First-principles data

| formula | space group | case | functional | remark | result |
|---|---|---|---|---|---|
| (010)-oriented CoNbB$_2$ surface | Pnma | 7.9 Å thick layer | r2SCAN | - | mean distance to the nearest neighbour 1.972 Å; distance between the film's outermost nuclei 6.378 Å; shortest distance between two atoms 1.756 Å |
| Ba$_3$As$_2$S$_8$ | P$\bar{3}$m1 | - | PBEsol | - | formation energy -1.11 eV per atom |
| SrTcO3 | C2/m | (100) surface, 12.2 Å film | HSE06 | - | calculated band gap 1.62 eV |
| BiSr$_2$SbO$_6$ | R3 | - | MACE-MPA-0+D3(BJ) (machine-learned potential) | doubtful: the cell and its end members may not have kept one structure | energy of mixing from SrBiO3 and SrSbO3 in the R3 structure -133.0 meV/atom |
| InNiLa$_3$SbS$_6$ | P1 | middle pair | r2SCAN | not the ground state; doubtful: the reference from which the result counts may be unsound | interaction energy of the pair (negative for attraction) -2.447 eV |
| (100) orthorhombic CaH4Pt surface | No. 71 | 11.6 Å thick layer | PBEsol | - | electron affinity 3.88 eV |
| (101)-oriented AlFe$_5$Si$_4$ surface | P4/mmm | 10.8 Å thick layer | PBEsol | - | mean distance to the nearest neighbour 2.327 Å; distance between the film's outermost nuclei 10.25 Å; shortest distance between two atoms 2.256 Å |
| (010)-oriented AuMgSr surface | Pnma | 4.5 Å thick layer | HSE06 | doubtful: it includes the strain energy of another functional's geometry | surface energy 0.59 J/m² |
| (100)-oriented BiSr$_3$S$_4$ surface | I4/mmm | 9.0 Å thick layer | MACE-MPA-0 (machine-learned potential) | - | surface energy 0.29 J/m² |
| (100)-oriented Ga$_2$Ni$_5$Sb surface | I4/mmm | 9.3 Å thick layer | r2SCAN | - | surface energy 1.52 J/m² |
| orthorhombic S3SeVW | No. 44 | point defect As_S (site 2 of 3), sublattice concentration 1/12 | HSE06+D3(BJ) | - | net spin moment of the cell 4.774 μB; largest spin moment on one atom 1.331 μB |
| MoWNbTa | P4mm | - | vdW-DF-C09 | - | density of states within about 0.2 eV of the Fermi level 0.624 states/eV per atom; mean Fermi velocity 7.106 10⁵ m/s |
| LiRbTe | P4/nmm | neutral O in an interstitial position ($\mathrm{O_{i}}$), 48-atom supercell, referenced to the pure elements | r2SCAN+D3(BJ) | - | formation energy -1.17 eV |
| CuScSe$_2$ | P3m1 | - | HSE06 | - | calculated widest gap near the Fermi level 1.586 eV; calculated gap between filled and empty levels 1.586 eV |
| BiSn$_5$Cu$_4$Au$_2$ | P3m1 | neutral Au-site vacancy ($\mathrm{V_{Au}}$) (site 1 of 2), 36-atom supercell, referenced to the pure elements | r2SCAN | - | formation energy 1.02 eV |
| SrRu2O6 | P-31m | Al substituting for O, 5.56% Al | r2SCAN | - | lattice constant c 5.093 Å; mean distance from the doped site to its 2 nearest neighbours 1.751 Å; change in volume per atom -0.188 % |
| In5N4P | R3m | (11-20) surface, 3.6 Å film | HSE12 | - | calculated band gap 2.43 eV |
| GaAl$_5$N$_5$P | R3 | - | B1WC | - | onset of strong absorption (10 per μm) 4.736 eV; reflectance at 589 nm 15.78 %; refractive index at 589 nm 2.318; extinction coefficient at 589 nm 0.000; refractive index at 193 nm 2.817; extinction coefficient at 193 nm 0.863 |
| Mg4TaNbO9 | P3c1 | - | PBEsol | doubtful | hole mass (harmonic mean over directions) 2.751 m_e |
| Sr$_4$SSe$_3$ | P2/c | - | PBEsol | - | lowest optical phonon at the zone centre (negative if imaginary) 69.25 cm⁻¹ |
| Cs4HBr3 | Cmmm | Te substituting for Br (site 1 of 2), 16.7% Te | DD-RSH-CAM | - | calculated gap between filled and empty levels 3.013 eV; net spin moment of the cell 1 μB; largest spin moment on one atom 0.591 μB |
| L12 Rh$_3$Ta | Pm$\bar{3}$m | Sn-for-Rh substitution ($\mathrm{Sn_{Rh}}$), 1 out of 24 | HSEsol | - | density of states within about 0.4 eV of the Fermi level 0.354 states/eV per atom |
| Ba$_3$Se$_2$Po | P$\bar{3}$m1 | - | PBEsol | - | calculated smallest direct gap 1.622 eV |
| W$_2$Zr$_{13}$Hf$_3$P$_{18}$ | C2 | two dopants in close proximity | vdW-DF3-opt2 | - | density of states within about 0.4 eV of the Fermi level 0.520 states/eV per atom |
| Y$_4$SnC$_2$Bi | P$\bar{6}$m2 | - | r2SCAN+D3(BJ) | - | density of states within about 0.4 eV of the Fermi level 0.288 states/eV per atom |
| (11$\bar{2}$0)-oriented Zn$_3$Mg$_2$S$_4$Te surface | R3m | 5.9 Å thick layer | HSE06 | - | mean distance to the nearest neighbour 2.361 Å; distance between the film's outermost nuclei 5.096 Å; shortest distance between two atoms 2.251 Å |
| Zr2CoPd3Ge3 | Amm2 | - | r2SCAN | - | formation energy -0.58 eV per atom |
| CuAuRh$_2$Mg$_4$ | R$\bar{3}$m | In-for-Mg substitution ($\mathrm{In_{Mg}}$) (14-fold site), 1 out of 16 | r2SCAN | - | lattice constant a 4.433 Å; lattice constant c 21.78 Å; mean distance from the doped site to its 14 nearest neighbours 2.904 Å; change in volume per atom 0.766 % |
| GdZnAsO | P4/nmm | (100) surface, 3.9 Å film | r2SCAN | - | ionization potential 4.37 eV |
| CrTa$_4$ | - | thin (100)-oriented layer, thickness ≈ 7 Å, indexed as {210} in the underlying cubic cell, V substituted for the outermost Ta | HSE06 | doubtful | net magnetic moment 0.82 μB per atom |
| MgLiCsS$_2$ | C2/m | P-for-S substitution ($\mathrm{P_{S}}$) (5-fold site), 1 out of 12 | M11 | doubtful | calculated widest gap near the Fermi level 6.389 eV |
| Sn$_2$Si$_3$C$_2$Ge$_3$ | I$\bar{4}$m2 | - | PBEsol | - | lowest optical phonon at the zone centre (negative if imaginary) 52.15 cm⁻¹ |